First-principles data

## AgCuTlInS₄ in I4̄
GGA-PBEsol results
C44: 28.07 GPa
polycrystalline Poisson's ratio ν (Hill average): 0.365
speed of sound (longitudinal, polycrystalline): 4.030 km/s
polycrystalline transverse sound velocity: 1.859 km/s
Debye temperature from elastic constants: 220.1 K

## HgGa₄Sb₄Te in R3m, uniaxial strain ∥ [112̄0]: -1%
r²SCAN results
total energy per atom referenced to zero strain: 0.714 meV/atom
tension-positive uniaxial stress: -0.771 GPa

## wurtzite zinc sulphide in P6₃mc
r²SCAN results
unit-cell parameter a: 3.806 Å
c-axis lattice parameter: 6.245 Å
calculated density: 4.130 g/cm^3
mean NN distance: 2.334 Å
mean bond length at the S site for 4-fold coordination: 2.334 Å
experimental value: a = 3.81, c = 6.24 Å (wurtzite 2H), density 4.09 g/cm³ (wurtzite 2H, X-ray density)

## NbRu₂Al in Fm3̄m
r²SCAN+rVV10 results
ΔE_f: -0.7 eV atom⁻¹

## cesium iodide (CsI) in P6₃/mmc
MS0 results
E − E(CsCl-type): 37.28 meV/atom

## ZrTaIr₆ in P4/mmm
GGA-PBEsol results
C33: 514.1 GPa
C44: 251.8 GPa
polycrystalline Poisson's ratio ν (Hill average): 0.246
speed of sound (longitudinal, polycrystalline): 5.453 km/s
polycrystalline transverse sound velocity: 3.165 km/s
Debye temperature from elastic constants: 424.8 K

## Ca₄SeTe₃ in Cmmm
DFT-LDA results
hole effective mass (harmonic mean over directions): 0.335 mₑ

## Ti₆Si₂C in P6̄2m
GGA-PBEsol results
atomic volume: 14 Å^3/atom

## VMoN₂ in P3̄m1
MACE-MPA-0 (machine-learned potential) results
atomic volume: 10 Å^3/atom

## AuAg₂In in P4/mmm
vdW-DF results
D(E) averaged from about 0.2 eV below to about 0.2 eV above E_F: 0.282 states/eV per atom
average Fermi velocity: 12.10 10⁵ m/s

## AgGaSe₂O₈ in C2/m, (001)-plane biaxial strain: -1%
r²SCAN+D3(BJ)-ATM results
calculated band gap: 2.0 eV

## BaRh₂Cu in R3̄m
GGA-PBEsol results
resistivity–mean free path product in the basal plane: 12.12 10⁻¹⁶ Ω m²
polycrystalline Poisson's ratio ν (Hill average): 0.323

## Pd₄Ni in I4/mmm
MACE-MPA-0 (machine-learned potential) results
remark: without LO-TO splitting
highest phonon wavenumber at q = 0 (without LO–TO splitting): 220 1/cm

## SnPtS4 in P3m1, 1 + 1 superlattice
MS-PBEl results
calculated band gap: 1.2 eV

## Nb₄SiGeC₂ in P6̄m2
GGA-PBEsol results
D(E) averaged from about 0.2 eV below to about 0.2 eV above E_F: 0.385 states/eV per atom
arithmetic mean of the Voigt and Reuss shear moduli: 106.3 GPa
Hill-averaged Young's modulus: 273.2 GPa
C11: 308.9 GPa
C12: 138.7 GPa
C13: 179.9 GPa

## Ga₇P₃As₄ in R3m
GGA-PBEsol results
ΔE_f: -0.3 eV atom⁻¹

## HfGaAl₂ in Fmmm
DFT-LDA results
D(E) averaged from about 0.4 eV below to about 0.4 eV above E_F: 0.310 states/eV per atom

## SnGe₃Se₂STe in Pm
DFT-LDA results
electron effective mass m*: 0.63 mₑ

## TiMo₃S₂Se₆ in P3m1, (0001)-plane biaxial strain: -3%
HSE06+D3(BJ) results
remark: doubtful
calculated band gap: 0.2 eV

## V₂WMo in Fm3̄m, in the Ta₂WMo lattice
r²SCAN results
D(E) averaged from about 0.2 eV below to about 0.2 eV above E_F: 1.052 states/eV per atom
average Fermi velocity: 4.627 10⁵ m/s

## Ru₂IrSi₃ in P4/mmm
PBEsol+DMFT results
maximum long-time d-shell magnetic moment in the paramagnetic phase: 0.086 Bohr magnetons
instantaneous d-shell moment (maximum over sites): 1.406 Bohr magnetons
quasiparticle mass renormalisation: 1.045

## zinc silicon nitride (ZnSiN₂) in I4̄2d
TPSS results
calculated lowest direct band-gap energy E_dir: 3.320 eV

## RbCsZn₂As₂ in P3̄m1
SevenNet-l3i5 (machine-learned potential) results
C44: 8.94 GPa
polycrystalline Poisson's ratio ν (Hill average): 0.231
speed of sound (longitudinal, polycrystalline): 3.083 km/s
polycrystalline transverse sound velocity: 1.825 km/s
Debye temperature from elastic constants: 191.5 K

## NiRhCo₈ in P4/m
HSE results
remark: doubtful: the cells may be in different spin or electronic states, so their differences needn't come from the stated change
D(E) averaged from about 0.4 eV below to about 0.4 eV above E_F: 0.314 states/eV per atom
spin polarisation in the vicinity of the Fermi level: -34.45 %
highest spin magnetic moment among all atomic sites: 2.223 Bohr magnetons